| Formula | Space group | System | Functional | Result |
|---|---|---|---|---|
| Ni4V2Ge5 | Ibam | ε_[100] = +2%, uniaxial | r2SCAN+rVV10 | near-Fermi-level density of states (DOS, window half-width ≈ 0.4 eV) 0.642 states/eV per atom |
| MnTaMoIr | F-43m | - | PBEsol | near-Fermi-level density of states (DOS, window half-width ≈ 0.4 eV) 0.746 states/eV per atom; spin polarization near the Fermi level 47.61 %; max. atomic spin moment ms 2.910 μ_B; magnetocrystalline anisotropy K per atom (K > 0 for an easy axis) 0.000 meV per atom; magnetocrystalline anisotropy energy per unit volume (positive values favor an easy axis) 0.000 MJ/m³; orbital magnetic moment μL of the most magnetic species 0.077 μ_B |
| LaY2O4 | Cmcm | - | HSE06 | near-Fermi-level density of states (DOS, window half-width ≈ 0.4 eV) 0.128 states/eV per atom |
| CaCu2O3 | Pmmn | +3% uniaxial strain along [100] | HSE06 | near-Fermi-level density of states (DOS, window half-width ≈ 0.4 eV) 0.205 states/eV per atom; E_strained − E_unstrained 5.367 meV per atom; uniaxial stress (tension positive) 4.612 GPa |
| LaB6 | P4/mmm | lattice fixed to that of PuB6 | TASK | near-Fermi-level density of states (DOS, window half-width ≈ 0.4 eV) 0.115 states/eV per atom |
| TaV3Co4Ge4 | Pm | - | PBEsol | near-Fermi-level density of states (DOS, window half-width ≈ 0.4 eV) 0.822 states/eV per atom |
| FePt4PdAs | P4/mmm | lattice fixed to that of FePt4PdP | N12 | near-Fermi-level density of states (DOS, window half-width ≈ 0.4 eV) 0.586 states/eV per atom; max. atomic spin moment ms 3.173 μ_B |
| TiTa2 | P6_3/mmc | - | r2SCAN+rVV10 | near-Fermi-level density of states (DOS, window half-width ≈ 0.4 eV) 1.581 states/eV per atom |